Calculated properties

OH-terminated α-Al₂O₃(0001) with 15.3 bridging OH nm⁻², band of the O-H stretch of hydrogen-bonded OH bonded to two Al (one mode per cell) at the reacting site before the step O-H* + O-SiMe2(NMe2)* → (O)2SiMe2* + HNMe2 (earlier: SiMe2(NMe2)2 binds at O-H and loses NMe2 as HNMe2), 1.4 nm² supercell; PBEsol (remark: not checked against measurements); integrated IR absorption intensity per cell, polarised along the surface normal 120 km/mol